Computed values

At the HSE06 (partly with r2SCAN force constants) + T-matrix and Boltzmann transport level, O$_{N}$ in AlN (aluminum nitride) (off-centre O configuration, q = -1, n$_{def}$ = 1 × 10^20 cm^-3, phonon–electron scattering omitted) (remark: the same calculation in r2SCAN missed its lab check on dopants that give free carriers; the defect's scattering is probably a little low) shows a ⟨τ$_{ph}$-def⁻¹⟩ at 2 THz (IFC perturbation only) of 92 ns⁻¹, a ⟨τ$_{ph}$-def⁻¹⟩ at 3 THz (IFC perturbation only) of 44 ns⁻¹, a ⟨τ$_{ph}$-def⁻¹⟩ at 4 THz (IFC perturbation only) of 29 ns⁻¹, a ⟨τ$_{ph}$-def⁻¹⟩ at 6 THz (IFC perturbation only) of 120 ns⁻¹, a ⟨τ$_{ph}$-def⁻¹⟩ at 8 THz (IFC perturbation only) of 110 ns⁻¹ and a ⟨τ$_{ph}$-def⁻¹⟩ at 12 THz (IFC perturbation only) of 120 ns⁻¹.
At the HSE06+rVV10 on r2SCAN+rVV10 geometries level, one Ir atom on a free-standing 1H-WS$_{2}$ sheet with an isolated W vacancy (adsorbed state, 80-atom supercell of the sheet) shows an energy of the highest occupied state referenced to the atom-side vacuum level of -5.60 eV and an E$_{LUMO}$ − E$_{vac}$ (atom side) of -4.58 eV.
At the rev-vdW-DF2 level, the H-transfer step from adsorbed CNH to the Ni(111) surface, CNH* → CN* + H* shows a d(N–H) at the transition state for the bond being cleaved of 1.38 Å, a magnitude of the imaginary frequency at the transition state in the rigid-slab approximation of 1204 cm^-1, a Bader charge on the adsorbate in the transition state (net) of -0.55 e and a zero-point energy contribution to the forward activation barrier of -0.16 eV.
At the r2SCAN meta-GGA level, a free-standing 0.46 nm diameter [110] nanowire of Al (aluminum) (Fm-3m) (3 atoms/cell, 300 K, I ∥ wire axis) (remark: not checked against measurements) shows a Sharvin conductance of 4.07 G₀, a ballistic conductance per unit cross-sectional area of 1.87 ×10¹⁵ S/m², a ballistic conductance per area normalized to the bulk value of 1.36 and a σ/σ$_{bulk}$ (same constant τ) of 0.732.
At the r2SCAN+rVV10 level, the reaction SiH2(g) + CH3* → CH2(SiH3)* (insertion in a surface bond) at a surface C atom at a step's edge on H-precovered 4H-SiC(0001) surface with bilayer steps, bare only where the reaction needs open sites (adjacent C-H group, surface supercell of 2.62 nm²) (remark: not checked against measurements; a structure isn't fully relaxed) shows an E$_{ads}$ before reaction (negative = bound) of -0.78 eV and an energy of the product relative to the separated reactants of -2.45 eV.
At the r2SCAN+rVV10 level, a surface N atom (bonded to Si, and to Mo of the adsorbate; 0.6 Å below the adsorbate-free surface's top heavy atom) beside reacted MoF6 (split into F5Mo (on N) and F (on Si)) on amorphous Si$_{3}$N$_{4}$ (NH$_{2}$: 4.3 nm⁻², NH: 4.3 nm⁻²) (coverage 0.86 × 10¹⁴ cm⁻²) (remark: one small patch, and a learned potential made the glass; the surface is metastable, as it has a lower form; other products may be lower) shows an internuclear distance of the nitrogen-silicon bond of 1.72 Å and a d(N–Mo_ads) of 1.77 Å.
At the HSE06 on r2SCAN geometries level, a Ga atom (bonded to 4 O; 3.98 Å from the defect) at interstitial H (charge -1; as H on metal; nearest metals Ga at 1.8 Å, In at 2.0 Å, Ga at 2.8 Å, Ga at 3.0 Å and Ga at 3.2 Å) in amorphous In-Ga-Zn oxide (In:Ga:Zn = 2:3:1) (remark: such values missed their lab check; a learned potential made the glass; usually not the lowest form at this charge) shows a ⁷¹Ga NMR quadrupolar coupling parameter C_Q of -29.8 MHz.
At the PBE0-D3(BJ) level, the gas-phase reaction [Zr(OiPr)4]2 → 2 Zr(OiPr)4 (remark: not checked against measurements) shows an enthalpy of dissociation at 298 K of 145.5 kJ/mol and an entropy of reaction at 298 K and 1 bar of 292 J/(mol K).
According to rev-vdW-DF2, ring-closed C(CHCH$_{3}$)CHCHCHCH adsorbed on the aluminum-terminated (100) face of RuAl has an adsorption-induced change in zero-point energy of -0.01 eV, a q$_{Bader}$(ads) of -1.57 e, a work function shift on adsorption at 1 adsorbate per 1.07 nm² of 0.09 eV and a highest adsorbate normal-mode frequency (harmonic approximation) of 3123 cm^-1.
According to r2SCAN meta-GGA, a single O atom inserted into amorphous Ir$_{45}$Ta$_{55}$ (in one cell, at the highest saddle of the easiest endless path, with nearby atoms Ta 2.01, Ta 2.04, Ta 2.12, Ir 2.21 Å away, without zero-point energy) (remark: not checked against measurements; for H in metallic glasses such barriers are mostly above the measured ones; a learned potential made the glass) has an activation energy for permeation per atom relative to triplet O$_{2}$ gas of -1.42 eV.
According to r2SCAN+rVV10, Sc-doped wurtzite AlN with Sc on 33.3% of cation sites (film orientation (0001), -2% biaxial strain, Al$_{32}$Sc$_{16}$N$_{48}$ simulation cell, one quasi-random structure) (remark: this method missed its lab check) has a thickness-mode electromechanical coupling coefficient kt² of 10.8 %.
At the r2SCAN+rVV10 level, wurtzite Al0.67Sc0.33N with Mg on 2.08% of the cation sites and Hf on 2.08% of the cation sites (stress-free, one quasi-random Al30Sc16HfMgN48 cell, single domain) (remark: not checked against measurements) shows an elastic stiffness coefficient c11 (Voigt notation) of 306 GPa, an elastic stiffness coefficient c12 (Voigt notation) of 151 GPa, an elastic stiffness coefficient c13 (Voigt notation) of 134 GPa, an elastic stiffness coefficient c33 (Voigt notation) of 199 GPa and an elastic stiffness coefficient c44 (Voigt notation) of 103 GPa.
At the ωB97M-V//ωB97X-D3(BJ) level, the unimolecular decomposition of CoOF$_{2}$(g) to CoOF(g) and F(g) (remark: not checked against measurements) shows a BDE at 0 K of 2.54 eV.
According to HSE06 on r2SCAN geometries, an O atom (bonded to 2 In and 1 Ga at 1.85 to 2.12 Å) in amorphous In-Ga mixed oxide with a molar In-to-Ga ratio of 1:1 (defect-free quenched configuration #1) (remark: such values missed their lab check; a learned potential made the glass) has a ¹⁷O C_Q of 6.37 MHz.
At the r2SCAN+rVV10 level, isopropanol adsorbed on amorphous SiO$_{2}$ surface bearing 4.1 OH groups per nm² (1.45 nm² of surface per supercell) (remark: not checked against measurements; one patch of a glass that a learned potential made; the slab has a lower form) shows a molecular adsorption energy (negative if bound) of -1.09 eV.
According to HSE06 on r2SCAN geometries, an O atom (bonded to 1 In, 1 Ga and 1 Zn; 2.88 Å from the defect) at an O vacancy (charge +2; the missing O was bonded to 2 Ga and 1 Zn; nearest metals Ga at 1.9 Å, Zn at 1.9 Å, Ga at 2.0 Å, Zn at 3.2 Å and Zn at 3.3 Å) in a-InGaZnO$_{4}$ model prepared by cooling at 3 K/ps (remark: such values missed their lab check; a learned potential made the glass) has a ¹⁷O C_Q of 5.38 MHz.